Simulation summary

rhombohedral Y2Sr2CP2 (space group R-3m) by DFT (r2SCAN) → ρ 3.66 g cm⁻³, E_hull (compound itself excluded from the hull) 282 meV per atom, atomization energy per atom 4.59 eV/atom, DOS(EF) 0.26 per eV per atom
orthorhombic CoMnB2 (space group Amm2) by DFT (r2SCAN) → ρ 6.82 g cm⁻³, atomization energy per atom 5.40 eV/atom, DOS(EF) 0.399 per eV per atom
orthorhombic AlInZn3N4 (space group Pna2_1) by DFT (r2SCAN) → ρ 5.95 g cm⁻³, E_hull (compound itself excluded from the hull) 51 meV per atom, atomization energy per atom 3.64 eV/atom
monoclinic Mn3CoY2O8 (space group Pm) by DFT (r2SCAN) → ρ 5.04 g cm⁻³, atomization energy per atom 5.81 eV/atom
ScNiAg3Bi3 (space group Amm2) by r²SCAN+rVV10 → ρ 9.72 g cm⁻³, E_hull (compound itself excluded from the hull) 41 meV per atom, atomization energy per atom 3.51 eV/atom, DOS(EF) 0.20 per eV per atom
rhombohedral aluminium trifluoride by DFT (r2SCAN) → ρ 3.24 g cm⁻³, E_hull (compound itself excluded from the hull) -3833 meV per atom, atomization energy per atom 5.43 eV/atom [measured: density = 3.1 g/cm³ (trigonal), cohesive energy = 2067.5 kJ/mol (298.15 K, enthalpy of atomisation at 298 K)]
orthorhombic MgCaGe2 (space group Cmmm) by DFT (r2SCAN) → ρ 3.77 g cm⁻³, E_hull (compound itself excluded from the hull) 90 meV per atom, atomization energy per atom 3.33 eV/atom, DOS(EF) 0.26 per eV per atom
wurtzite-derived zinc silicon nitride by DFT (r2SCAN) → ρ 4.91 g cm⁻³, E_hull (compound itself excluded from the hull) -206 meV per atom, atomization energy per atom 4.90 eV/atom
tetragonal SrSiF6 (strontium silicofluoride) (space group P4_2/mcm) by DFT (r2SCAN) → ρ 3.80 g cm⁻³, atomization energy per atom 5.22 eV/atom
monoclinic Ga3O4 (space group C2/m) by DFT (r2SCAN) → ρ 5.91 g cm⁻³, E_hull (compound itself excluded from the hull) 34 meV per atom, atomization energy per atom 4.80 eV/atom, DOS(EF) 0.02 per eV per atom
trigonal Be2Zn2MgTe5 (space group P3m1) by r²SCAN+rVV10 → ρ 5.21 g cm⁻³, E_hull (compound itself excluded from the hull) 67 meV per atom, atomization energy per atom 3.08 eV/atom
monoclinic SnZnCu2O4 (space group C2/m) by r²SCAN+rVV10 → ρ 6.34 g cm⁻³, E_hull (compound itself excluded from the hull) 52 meV per atom, atomization energy per atom 4.40 eV/atom
cubic Au6PdCo (space group Fm-3m) by DFT (PBEsol) → ρ 17.48 g cm⁻³, E_hull (compound itself excluded from the hull) 139 meV per atom, DOS(EF) 0.90 per eV per atom
orthorhombic In2GeS5 (space group Imm2) by r²SCAN+rVV10 → ρ 4.27 g cm⁻³, E_hull (compound itself excluded from the hull) 16 meV per atom, atomization energy per atom 3.71 eV/atom
Sr3SnOSe4 (space group Cmcm) by DFT (r2SCAN) → ρ 4.07 g cm⁻³, E_hull (compound itself excluded from the hull) 189 meV per atom, atomization energy per atom 4.18 eV/atom
YAl3Se6 (space group P21/c) by r²SCAN+rVV10 → ρ 4.32 g cm⁻³, E_hull (compound itself excluded from the hull) 8 meV per atom, atomization energy per atom 4.47 eV/atom
monoclinic GaCuBaP2 (space group P2_1/c) by DFT (r2SCAN) → ρ 5.40 g cm⁻³, E_hull (compound itself excluded from the hull) -3 meV per atom, atomization energy per atom 3.86 eV/atom
CuNi2O3 (space group C2/m) by r²SCAN+U → ρ 6.74 g cm⁻³, E_hull (compound itself excluded from the hull) 31 meV per atom
tetragonal Nb2SrO5 (space group I4/mmm) by DFT (r2SCAN) → ρ 5.83 g cm⁻³, E_hull (compound itself excluded from the hull) 41 meV per atom, atomization energy per atom 6.59 eV/atom, DOS(EF) 0.25 per eV per atom
monoclinic Ni2Sr4O7 (space group P2_1/c) by r²SCAN+U → ρ 5.38 g cm⁻³, E_hull (compound itself excluded from the hull) 14 meV per atom
monoclinic AlTlSe2 (space group C2/c) by r²SCAN+rVV10 → ρ 5.83 g cm⁻³, E_hull (compound itself excluded from the hull) -67 meV per atom, atomization energy per atom 3.75 eV/atom
MgScZrN3 (space group Imm2) by DFT (r2SCAN) → ρ 4.91 g cm⁻³, E_hull (compound itself excluded from the hull) 2 meV per atom, atomization energy per atom 6.10 eV/atom
Mg2Fe2Se5 (space group P2/c) by r²SCAN+rVV10 → ρ 4.58 g cm⁻³, E_hull (compound itself excluded from the hull) 48 meV per atom, atomization energy per atom 3.81 eV/atom, DOS(EF) 0.25 per eV per atom
tetragonal Pt4Ta3C (space group P4/nmm) by DFT (r2SCAN) → ρ 18.54 g cm⁻³, E_hull (compound itself excluded from the hull) 64 meV per atom, atomization energy per atom 7.50 eV/atom, DOS(EF) 0.37 per eV per atom